Computed values

non-crystalline InGaZnO4 formed by cooling at 270 kelvin per picosecond, Zn atom (bonded to 4 O at 1.87 to 2.12 Å), quenched sample no. 6, free of defects by r²SCAN with semicore states (remark: such values missed their lab check; a learned potential made the glass; the sign means little, as η is near 1) → quadrupole coupling C_Q of ⁶⁷Zn -32.3 MHz